trigonal KHgBi (P3m1), element: Hg
functional: r2SCAN+rVV10
Hg EFG Vzz: 42.26 10²¹ V/m²
field-gradient asymmetry (Vxx − Vyy)/Vzz at the Hg nucleus: 0.00
quadrupole coupling of ²⁰¹Hg: 395.4 MHz
quadrupole resonance frequency of ²⁰¹Hg: 197.7 MHz